Simulation summary

the reaction CH3OH* → CH3* + OH* on Ru(10-15) precovered with 1.8 (EtCp) per nm², 1.69 nm² cell by harmonic transition-state theory on r2SCAN+rVV10//rev-vdW-DF2 (remark: the same calculation in rev-vdW-DF2 missed its lab check on clean surfaces' barriers; any barrier to entering the layer is left out; only an estimate, as no saddle converged) → log10 of the reaction probability per collision from the gas (300 °C, if the layer doesn't block it) -0.3
the reaction N2H4* → NH2NH* + H* on Mo(110) precovered with 2.7 N(CH3)2 per nm², 1.12 nm² cell by harmonic transition-state theory on r2SCAN+rVV10//rev-vdW-DF2 (remark: the same calculation in rev-vdW-DF2 missed its lab check on clean surfaces' barriers; any barrier to entering the layer is left out) → log10 of the reaction probability per collision from the gas (300 °C, if the layer doesn't block it) 0.0
CH3OH(ads) → CH2OH(ads) + H(ads) on Rh(211) at a CO precoverage of 9.4 nm⁻², simulation cell of 1.07 nm² in the surface plane by harmonic transition-state theory on optB88-vdW//rev-vdW-DF2 (remark: the same calculation in rev-vdW-DF2 missed its lab check on clean surfaces' barriers; the barrier may be far too high, as the path may not begin at the reactant's lowest pose; any barrier to entering the layer is left out) → log10 of the reaction probability per collision from the gas (300 °C, if the layer doesn't block it) -5.8
reaction Ir(C2H4)2(acac)* → Ir(CH3C(O)CC(CH3)O)(C2H4)2* + H* on Ir(211) precovered with 2.2 Si per nm², 1.82 nm² cell, acac: acetylacetonate by harmonic transition-state theory on r2SCAN+rVV10//rev-vdW-DF2 (remark: the same calculation in rev-vdW-DF2 missed its lab check on clean surfaces' barriers; may be too fast, as any rise to the separated fragments isn't counted) → log10 of the reaction probability per collision from the gas (300 °C) 0.0